Ba5As2OS (Cmc21) by HSE06 + SOC -> intrinsic Seebeck coefficient along the a axis at 900 K -10 μV/K
SrCd2P2 (#164) by HSE06 + SOC -> intrinsic Seebeck coefficient along the a axis at 900 K -479 μV/K, Seebeck tensor component S_cc at 900 K without doping -78 μV/K
BaAsS2 (#14) by HSE06 + SOC -> undoped thermopower at 900 K with ∇T along the direction of best electrical conduction -23 μV/K, intrinsic thermopower along the second most conductive direction at 900 K -810 μV/K, undoped Seebeck coefficient along the third-best conducting direction at 900 K -809 μV/K
SrIn2N2 (#194) by r²SCAN + SOC (remark: The undoped crystal's own electrons and holes change the coefficient by 10 μV/K or more up to 10¹⁹ per cm³ at 900 K, and the second set's often at heavier doping and lower temperature too. Those values hang on the gap, and on giving electrons and holes the same relaxation time. r2SCAN usually makes a gap too narrow. HSE06 gives these bands a gap of 1.12 eV) -> Seebeck coefficient at zero doping and T = 300 K -498 μV/K
Ta2NiSe7 (#12) by HSE06 + SOC -> undoped thermopower at 300 K with ∇T along the direction of best electrical conduction -19 μV/K, intrinsic thermopower along the second most conductive direction at 300 K 20 μV/K
YP5 (P21/m) by HSE06 + SOC -> intrinsic thermopower along the second most conductive direction at 300 K -592 μV/K
Ba3Si4P6 (#11) by r²SCAN + SOC (remark: The undoped crystal's own electrons and holes change the coefficient by 10 μV/K or more up to 10¹⁹ per cm³ at 900 K, and the second set's often at heavier doping and lower temperature too. Those values hang on the gap, and on giving electrons and holes the same relaxation time. r2SCAN usually makes a gap too narrow. HSE06 gives these bands a gap of 1.08 eV) -> Seebeck coefficient at zero doping and T = 300 K -210 μV/K
ordered In0.25Al0.75Te (#186) by HSE06 + SOC -> intrinsic Seebeck coefficient along the a axis at 600 K -663 μV/K, intrinsic Seebeck coefficient along the a axis at 900 K -470 μV/K
Y3AlC3 (#51) by r²SCAN + SOC (remark: The undoped crystal's own electrons and holes change the coefficient by 10 μV/K or more up to 10²¹ per cm³ at 300 K, up to 10²¹ at 600 K and up to 10²¹ at 900 K, and the second set's often at heavier doping and lower temperature too. Those values, of which some even have their sign reversed, hang on the overlap, and on giving electrons and holes the same relaxation time. r2SCAN can close a real gap. HSE06 gives these bands no gap) -> Seebeck tensor component S_cc at 300 K without doping 6 μV/K, Seebeck tensor component S_cc at 600 K without doping 6 μV/K, Seebeck tensor component S_cc at 900 K without doping 3 μV/K
Ir2ZnB2 (I4/mmm) by HSE06 + SOC -> Seebeck coefficient at zero doping and T = 300 K 17 μV/K, Seebeck coefficient at zero doping and T = 600 K 21 μV/K, Seebeck coefficient at zero doping and T = 900 K 19 μV/K
ordered GeTe0.5S0.5 (#11) by r²SCAN + SOC (remark: The undoped crystal's own electrons and holes change the coefficient by 10 μV/K or more up to 10¹⁸ per cm³ at 600 K and up to 10¹⁹ at 900 K, and the second set's often at heavier doping and lower temperature too. Those values hang on the gap, and on giving electrons and holes the same relaxation time. r2SCAN usually makes a gap too narrow. HSE06 gives these bands a gap of 0.83 eV) -> undoped thermopower at 300 K with ∇T along the direction of best electrical conduction 109 μV/K
AuI (#138) by HSE06 + SOC -> intrinsic Seebeck coefficient along the a axis at 900 K 285 μV/K, Seebeck tensor component S_cc at 900 K without doping -578 μV/K